DFT results

1. alpha-quartz SiO2 in P3221, no. 154, B interstitial defect, total spin moment of 1 μB in the +2 charge state and 0 μB in the +1 charge state, with a metastable structure in the +2 charge state: HSE06 (remark: one charge is never the lowest (negative U); such values missed their lab check) luminescence band width at 0 K for capture of an electron by the defect with charge +2 0.77 eV
2. HfO2(001) (monoclinic, hydroxylated, bridging OH at 7.6 nm⁻²), surface Hf atom (bonded to 6 O, and to O of the adsorbate; 1.1 Å below the adsorbate-free surface's top heavy atom) beside intact adsorbed iPrOH, adsorbed at an areal density of 0.95/nm²: r2SCAN on r2SCAN+rVV10 geometries net Bader charge of the hafnium atom in the ground state 2.64 e, Bader charge of Hf with the core hole (hole charge included) 2.80 e